## cyclo[CCH2CH2CHCHCH2CHCH]_ads → cyclo[CCCH2CH2CHCHCH2CH]_ads + H_ads at the rhodium (211) surface
r2SCAN+rVV10//rev-vdW-DF2 results
remark: not checked against measurements; the slab's lower magnetic state isn't used
reaction energy (each species adsorbed separately): -0.33 eV

## clean (100) surface of TiN, reaction MoCp2H2 → MoH2(C5H5)* + C5H5* (MoCp2H2 = bis(cyclopentadienyl)dihydridomolybdenum) at a full inhibitor layer of bis(dimethylamino)dimethylsilane (bound by SiMe2(NMe2)2 → SiC4H12N* + C2H6N*; 1.1 per nm²), less one molecule per cell,, 1.78 nm² cell
r2SCAN+rVV10 results
remark: not checked against measurements
reaction energy (from the separated reactants to the adsorbed products): -2.32 eV

## Si40C44H60 model of a-SiC:H at 42 at% H, reaction Si-H + NH3 → Si-NH2 + H2 of one molecule with one Si-H bond, at one 1.49 Å bond picked for a low transition state, with the attacked Si bonded to 1 H and 3 C, and the leaving H to 1 Si
PBE0-D3(BJ) on r2SCAN+rVV10 geometries results
remark: the same calculation in r2SCAN+rVV10 missed its lab check on reaction energies; the glass is a bond-switching model
reaction energy (from the free gas and the empty glass, with the by-product removed to the gas, negative if favourable): -0.39 eV

## adsorbate-free GaN(10-10), etch step (*Cl)2(*N)GaCl → the surface without it + GaCl3(g) (GaCl3 leaving; once the site has reacted with 3 Cl2), 0.99 nm² cell
HSE06-D3(BJ)//r2SCAN+rVV10 results
remark: not checked against measurements
reaction energy (to the separated products): 2.09 eV
desorption energy of the gaseous product: 3.22 eV

## reaction between an adsorbed hydrogen atom and adsorbed Ti(CH3CH(CH2)CH3)F3 yielding surface-bound TiF3 and CH3CH(CH3)CH3 on the aluminum-terminated Al3Ti(110) surface
RPBE//rev-vdW-DF2 results
remark: this method puts whole depositions too far uphill
reaction energy (each species adsorbed separately): -0.49 eV

## reaction NH* → H* + N* on Mo/N-terminated β-Mo2N(001)
rev-vdW-DF2 results
remark: not checked against measurements
reaction energy (each species adsorbed separately): -0.07 eV

## Si(001)-(2×1) with all other surface sites capped by H, reaction Si2H5* → SiH* + SiH4(g) (elimination from an adsorbed fragment; the group's SiH3 leaves with one of its own H atoms) at the two atoms of one dimer (Si-Si2H5 and Si-H), 2.36 nm² cell
rev-vdW-DF2//r2SCAN+rVV10 results
remark: not checked against measurements
reaction energy (to the separated products): 1.88 eV
reaction energy (to the adsorbed products, before desorption): 1.65 eV
desorption energy of the gaseous product: 0.23 eV

## NbCl5(a) + Si(a) → NbCl4(a) + SiCl(a) on NbSi2(10-12) (Si-terminated)
optB88-vdW//rev-vdW-DF2 results
remark: this method puts whole depositions too far uphill
reaction energy (each species adsorbed separately): -0.44 eV

## CH3NH* → CH3N* + H* on Mo(111)
optB88-vdW//rev-vdW-DF2 results
remark: not checked against measurements
reaction energy (each species adsorbed separately): -0.25 eV

## NH2N* → NHN* + H* on Ni(111)
r2SCAN+rVV10//rev-vdW-DF2 results
remark: not checked against measurements
reaction energy (each species adsorbed separately): 0.25 eV

## reaction Hacac* → acac* + H* on Al-terminated RuAl(100), Hacac: acetylacetone (enol), acac: acetylacetonate
optB88-vdW//rev-vdW-DF2 results
remark: not checked against measurements
reaction energy (each species adsorbed separately): -0.18 eV

## the reaction H2* → 2 H* on Al/Co-terminated CoAl(110)
rev-vdW-DF2 results
remark: not checked against measurements
reaction energy (each species adsorbed separately): -1.43 eV

## dissociation of adsorbed CH2NH into CH2N* and H* on Si-terminated Mo3Si(110)
optB88-vdW//rev-vdW-DF2 results
remark: not checked against measurements
reaction energy (each species adsorbed separately): 0.20 eV

## amorphous Si3N4 surface with 4.3 NH2 nm⁻² and 4.3 NH nm⁻², reaction N-H* + TiI4 → N-TiI3* + HI, 1.16 nm² cell
rev-vdW-DF2//r2SCAN+rVV10 results
remark: not checked against measurements; its edge-sharing tetrahedra may be unusually reactive; one patch of a glass that a learned potential made; other bonds change too; the adsorbed by-product has given its proton to another atom; the slab has a lower form
reaction energy (from the separated reactants to the adsorbed products): -1.30 eV
desorption energy of the gaseous product: 0.92 eV

## a-WO3 surface (4.1 OH nm⁻²) representing the native oxide of tungsten, reaction O-H* + Hf(MeCp)2Me(OMe) → O-Hf(MeCp)2(OMe)* + CH4 (Hf(MeCp)2Me(OMe) = methoxo(methyl)bis(methylcyclopentadienyl)hafnium), 1.46 nm² cell
HSE06-D3(BJ)//r2SCAN+rVV10 results
remark: not checked against measurements; one patch of a glass that a learned potential made
reaction energy (from the separated reactants to the adsorbed products): -3.23 eV
reaction energy (from the separated reactants to the separated products): -2.96 eV
desorption energy of the gaseous product: 0.28 eV

## 4H-polytype SiC, (000-1) surface with bilayer steps, remaining dangling bonds terminated by H, reaction SiH2(g) → SiH2* (addition to dangling bonds; the Si atom bridges the two sites) at an atom of a step's edge and the lower terrace's nearest (bare Si and bare C), 2.62 nm² cell
r2SCAN+rVV10 results
remark: not checked against measurements; a structure isn't fully relaxed
reaction energy (from the separated reactants to the product): -5.33 eV

## organosilicate glass (SiCOH) with one methyl group to each Si (modelled as Si22C22O33H66), reaction Si-CH3 + H2O → Si-OH + CH4 of one molecule with one Si-CH3 bond, at one 1.84 Å bond picked for a low transition state, with the attacked Si bonded to 3 O and 1 C, and the leaving C to 3 H and 1 Si at angles of 111°, 111° and 112° to the bond
rev-vdW-DF2 on r2SCAN+rVV10 geometries results
remark: the same calculation in r2SCAN+rVV10 missed its lab check on reaction energies; the glass is a bond-switching model
reaction energy (from the free gas and the empty glass, with the by-product removed to the gas, negative if favourable): -1.18 eV

## Cu native-oxide surrogate, Cu2O(100) with 5.6 bridging OH per square nanometer, reaction O-[C6H11]* + HfCl4 → O-HfCl3* + [C6H11]Cl at a full inhibitor layer of 3-hexyne (bound by hexyne + H* → C6H11*; 2.8 per nm²), less one molecule per cell,, 1.43 nm² cell
rev-vdW-DF2//r2SCAN+rVV10 results
remark: not checked against measurements; a surface atom is drawn up, over an unknown barrier; other bonds change too
reaction energy (from the separated reactants to the separated products): 1.47 eV

## (101)-oriented α-cristobalite SiO2 capped with 4.9 Cl atoms per nm² of surface, reaction aniline → NHPh* + H* (by N-H scission, opening one of the surface's Si-O bonds), 1.63 nm² cell
optB88-vdW//r2SCAN+rVV10 results
remark: not checked against measurements
reaction energy (from the separated reactants to the adsorbed products): 0.62 eV

## amorphous HfO2 with 6.7 OH per nm², reaction O-[C4H12NSi]* + HfCp2Me2 → O-Hf(C5H5)2Me* + [C4H12NSi]Me (HfCp2Me2 = bis(cyclopentadienyl)dimethylhafnium) at a full inhibitor layer of bis(dimethylamino)dimethylsilane (bound by SiMe2(NMe2)2 + H* → SiC4H12N* + C2H7N; 1.7 per nm²), less one molecule per cell,, 1.19 nm² cell
optB88-vdW//r2SCAN+rVV10 results
remark: not checked against measurements; one patch of a glass that a learned potential made; other bonds change too
reaction energy (from the separated reactants to the adsorbed products): -1.21 eV
reaction energy (from the separated reactants to the separated products): -0.23 eV

## step Ta(CH3)2* + H* → Ta(CH3)* + CH4* on TaSi2(10-12) with Si termination
r2SCAN+rVV10//rev-vdW-DF2 results
remark: this method puts whole depositions too far uphill
reaction energy (each species adsorbed separately): -0.20 eV

## CCHOH* → CCHO* + H* on Ru(0001)
RPBE//rev-vdW-DF2 results
remark: not checked against measurements
reaction energy (each species adsorbed separately): 0.04 eV

## reaction Ni(iPr-dad)2* → Ni(CH3CH(CH2)NCHCHNCH(CH3)CH3)(iPr-dad)* + H* on Ni-terminated δ-Ni2Si(100) (axes b < a < c), iPr-dad: 1,4-diisopropyl-1,4-diazabutadiene
RPBE//rev-vdW-DF2 results
remark: this method puts whole depositions too far uphill
reaction energy (each species adsorbed separately): -0.04 eV

## the reaction Ta(HBr)(NH2)Br2* → Ta(NH2)Br2* + HBr* on N-terminated ε-TaN(10-11)
rev-vdW-DF2 results
remark: this method puts whole depositions too far uphill
reaction energy (each species adsorbed separately): -0.49 eV

## adsorbate-free IrO2(110), etch step CH3Cl(g) → CH3 (on 1 Ir) + Cl (on 1 Ir) (CH3Cl breaking its C-Cl bond), 1.20 nm² cell
RPBE//r2SCAN+rVV10 results
remark: not checked against measurements; its electronic state is in doubt
reaction energy (from the separated reactants to the product): -1.46 eV

## surface dissociation step CH3CHCH* + * → CH2CHCH* + H* on Al/Ir-terminated IrAl(110)
optB88-vdW//rev-vdW-DF2 results
remark: not checked against measurements
reaction energy (each species adsorbed separately): 0.06 eV

## reaction Ni(dmap)2* → Ni(dmap)* + dmap* on Al/Ni-terminated NiAl(110), dmap: 1-dimethylamino-2-propoxide
r2SCAN+rVV10//rev-vdW-DF2 results
remark: this method puts whole depositions too far uphill
reaction energy (each species adsorbed separately): -0.97 eV

## the reaction SiN* → N* + Si* on Si-terminated tetragonal MoSi2(112)
RPBE//rev-vdW-DF2 results
remark: not checked against measurements; the surface itself rearranges
reaction energy (each species adsorbed separately): -0.04 eV

## elementary step SiHCH3* → SiCH3* + H* on the Si-terminated (011) surface of PtSi (axes b < a < c)
RPBE//rev-vdW-DF2 results
remark: not checked against measurements
reaction energy (each species adsorbed separately): -0.47 eV

## amorphous Al2O3 film surface with an areal OH density of 7.2/nm², reaction O-H* + HfCl4 → O-HfCl3* + HCl at a full inhibitor layer of aniline (bound by aniline + OH* → C6H6N* + H2O; 4.5 per nm²), less one molecule per cell,, 1.11 nm² cell
optB88-vdW//r2SCAN+rVV10 results
remark: not checked against measurements; one patch of a glass that a learned potential made; the slab has a lower form
reaction energy (from the separated reactants to the separated products): -0.63 eV

## process Al(Me-amd)(C2H5)2_ad → Al(Me-amd)(C2H5)_ad + C2H5_ad on the Al/Rh-terminated RhAl(110) slab, Me-amd: N,N'-dimethylacetamidinate
r2SCAN+rVV10//rev-vdW-DF2 results
remark: this method puts whole depositions too far uphill
reaction energy (each species adsorbed separately): -0.23 eV

## surface reaction CCHCHC(ads) + O(ads) → CCHCC(ads) + OH(ads) on Co(0001)
rev-vdW-DF2 results
remark: not checked against measurements
reaction energy (each species adsorbed separately): 0.69 eV